the breaking of the Si–C bond in Si(OH)₃-CH₂SiH₃ (model cluster for SiC or SiCO) by aqueous HF (reactants plus 2 explicit H2O, etchant conc. 1 M, dissociative mechanism) was studied in ωB97M-V/SMD//B3LYP-D4 (remark: this method missed its lab check), where its Δ‡G at 25 °C (greatest increase from the reactants or any preceding local minimum) equals 160.3 kJ/mol, its log10(k_Eyring/s⁻¹) per bond at 25 °C with 1 mol/L etchant equals -15.3 and its log10 k_Eyring (second order, per bond, k in L mol⁻¹ s⁻¹, dilute limit, 25 °C) equals -15.3.
Within r2SCAN-D4/SMD//B3LYP-D4, the reaction of HBr with MoO₂(OH)–OMoO₂OH (model compound for MoO₃) that cleaves the Mo–O linkage in aqueous solution (reactants plus 3 explicit H2O, preformed etchant complex conc. 1 M, incoming group attaches to the metal first) (remark: this method missed its lab check; the vibrations don't confirm a saddle; the metal has fewer neighbors than in many solids, so may react far more easily than its film; the metal may hold too few waters; ωB97M-V's barriers on metals are below measured ones; forms with a further bridge, which can be much lower, were left out) is found to have a Δ‡G at 25 °C (greatest increase from the reactants or any preceding local minimum) of 37.7 kJ/mol and a log10(k_Eyring/s⁻¹) per bond at 25 °C with 1 mol/L pre-associated etchant of 6.2.
Si–H bond cleavage by water, assisted by aqueous HF, in SiH(SiH₃)₂-H (a cluster model of Si) (adduct-free direct alternative to the lowest reaction path identified, at 1 M etchant with 3 more explicit waters) was studied in LC-ωPBE-D3(BJ)/SMD//B3LYP-D4 (remark: this method missed its lab check), where its Δ‡G at 25 °C (greatest increase from the reactants or any preceding local minimum) equals 131.8 kJ/mol.
aqueous Si-O scission with HF₂⁻ as the etching species (Si(OSiH₃)(OH)₂-OSiH₃ cluster for SiO₂) (extra explicit waters: 3, etchant: 1 M, mechanism: associative) was studied in DLPNO-CCSD(T)/CBS//B3LYP-D4 plus ωB97M-V/SMD solvation (remark: this method missed its lab check), where its Δ‡G at 25 °C (greatest increase from the reactants or any preceding local minimum) equals 58.6 kJ/mol and its log10(k_Eyring/s⁻¹) per bond at 25 °C with 1 mol/L etchant equals 2.5.
Within ωB97M-V/C-PCM//B3LYP-D4, the reaction of HF with Si(CH₃)₂(NH₂)–NHSiH₃ (model compound for SiCN) that cleaves the Si–N linkage in aqueous solution (extra explicit waters: 3, etchant: 1 M, mechanism: associative) (remark: this method missed its lab check; probably overstates the barrier, as another protonated group would leave first; ωB97M-V's Si-N barriers are far below those from measured etch rates) is found to have a Δ‡G at 25 °C (greatest increase from the reactants or any preceding local minimum) of 63.6 kJ/mol and a log10(k_Eyring/s⁻¹) per bond at 25 °C with 1 mol/L etchant of 1.7.
Within ωB97M-V/SMD//B3LYP-D4, the aqueous oxidation of the Si-Si bond of SiH2(OH)-SiH2PH2 (a cluster model of phosphorus-doped silicon) by HO2⁻ (stepwise oxidative pathway, 1 M etchant, 3 added explicit waters) (remark: this method missed its lab check) is found to have a Δ‡G at 25 °C (greatest increase from the reactants or any preceding local minimum) of 32.7 kJ/mol, a log10(k_Eyring/s⁻¹) per bond at 25 °C with 1 mol/L etchant of 7.1 and a log10 k_Eyring (second order, per bond, k in L mol⁻¹ s⁻¹, dilute limit, 25 °C) of 9.3.
Ga-P bond oxidation in an aqueous medium with Br₂ as the oxidizing agent (GaP represented by a GaCl₂(H₂O)-PH₂ cluster) (stepwise oxidative pathway, 1 M etchant, 3 added explicit waters) was studied in LC-ωPBE-D3(BJ)/SMD//B3LYP-D4 (remark: this method missed its lab check; the metal has fewer neighbors than in many solids, so may react far more easily than its film; the metal may hold too few waters; ωB97M-V's barriers on metals are below measured ones), where its Δ‡G at 25 °C (greatest increase from the reactants or any preceding local minimum) equals 38.1 kJ/mol and its log10(k_Eyring/s⁻¹) per bond at 25 °C with 1 mol/L etchant equals 6.1.
the aqueous cleavage of the P-O bond of PO(OH)2-OSi(OH)3 (a cluster model of phosphosilicate glass) by water (helped by H3PO4) (3 additional explicit water molecules, 1 M etchant, associative pathway, not the lowest path found) was studied in LC-ωPBE-D3(BJ)/SMD//B3LYP-D4 (remark: this method missed its lab check), where its Δ‡G at 25 °C (greatest increase from the reactants or any preceding local minimum) equals 109.6 kJ/mol.
aqueous Ge-Si scission with HF₂⁻ as the etching species (Ge(SiH₃)(OH)₂-SiH₃ cluster for SiGe) (no further explicit waters, etchant at 1 mol/L, associative path) was studied in LC-ωPBE-D3(BJ)/SMD//B3LYP-D4 (remark: this method missed its lab check; with so few waters the separated reactants lie too high, so the etchant seems too reactive; ωB97M-V's barriers for Ge and SiGe are far above those from measured etch rates), where its Δ‡G at 25 °C (greatest increase from the reactants or any preceding local minimum) equals 136.6 kJ/mol and its log10(k_Eyring/s⁻¹) per bond at 25 °C with 1 mol/L etchant equals -11.1.
Within LC-ωPBE-D3(BJ)/SMD//B3LYP-D4, the aqueous oxidation of the Si-P bond of SiH2(OH)-PH2 (a cluster model of phosphorus-doped silicon) by peracetic acid (with 3 more explicit water molecules and 1 mol dm⁻³ etchant, oxidation in more than one step, not the most favourable route found) (remark: this method missed its lab check) is found to have a Δ‡G at 25 °C (greatest increase from the reactants or any preceding local minimum) of 111.1 kJ/mol.
the aqueous oxidation of the Ge-Ge bond of Ge(GeH3)2(OH)-GeH3 (a cluster model of germanium) by HO2⁻ (3 further explicit waters, etchant at 1 mol/L, one-step oxidation) was studied in LC-ωPBE-D3(BJ)/SMD//B3LYP-D4 (remark: this method missed its lab check; ωB97M-V's barriers for Ge and SiGe are far above those from measured etch rates), where its Δ‡G at 25 °C (greatest increase from the reactants or any preceding local minimum) equals 106.0 kJ/mol and its log10(k_Eyring/s⁻¹) per bond at 25 °C with 1 mol/L etchant equals -5.8.
Within r2SCAN-D4/SMD//B3LYP-D4, the aqueous reaction of water with the SiGe model cluster Ge(OH)₂F-SiH₃ that breaks the Ge–Si bond (alternative associative route rather than the lowest found, in neat water with 3 additional explicit waters) (remark: this method missed its lab check; the vibrations don't confirm a saddle; ωB97M-V's barriers for Ge and SiGe are far above those from measured etch rates) is found to have a Δ‡G at 25 °C (greatest increase from the reactants or any preceding local minimum) of 172.9 kJ/mol.
Within r2SCAN-D4/SMD//B3LYP-D4, the aqueous oxidation of the Si-Si bond of SiH(OSiH3)2-SiH3 (a cluster model of silicon's native oxide) by H2O2 (stepwise oxidative pathway, 1 M etchant, 3 added explicit waters) (remark: this method missed its lab check) is found to have a Δ‡G at 25 °C (greatest increase from the reactants or any preceding local minimum) of 55.6 kJ/mol and a log10(k_Eyring/s⁻¹) per bond at 25 °C with 1 mol/L etchant of 3.0.
Within r2SCAN-D4/SMD//B3LYP-D4, the aqueous cleavage of the Si-C bond of Si(CH2SiH3)F2-CH2SiH3 (a cluster model of SiC or SiCO) by HF (3 further explicit waters, etchant at 1 mol/L, associative path) (remark: this method missed its lab check) is found to have a Δ‡G at 25 °C (greatest increase from the reactants or any preceding local minimum) of 142.4 kJ/mol and a log10(k_Eyring/s⁻¹) per bond at 25 °C with 1 mol/L etchant of -12.1.
the aqueous cleavage of the Si-O bond of Si(CH3)2(CH2OC(O)(C(CH3)(=CH2)))-OCH3 by OH⁻ (extra explicit waters: 3, etchant: 1 M, mechanism: associative) was studied in LC-ωPBE-D3(BJ)/SMD//B3LYP-D4 (remark: this method missed its lab check), where its Δ‡G at 25 °C (greatest increase from the reactants or any preceding local minimum) equals 61.3 kJ/mol and its log10(k_Eyring/s⁻¹) per bond at 25 °C with 1 mol/L etchant equals 2.1.
the aqueous cleavage of the Ge-O bond of GeH3-OH by HF2⁻ (3 further explicit waters, etchant at 1 mol/L, an alternative to the lowest path found, associative path) was studied in DLPNO-CCSD(T)/CBS//B3LYP-D4 plus ωB97M-V/SMD solvation (remark: this method missed its lab check; rough, as a constrained structure stands in for a saddle), where its Δ‡G at 25 °C (greatest increase from the reactants or any preceding local minimum) equals 63.7 kJ/mol.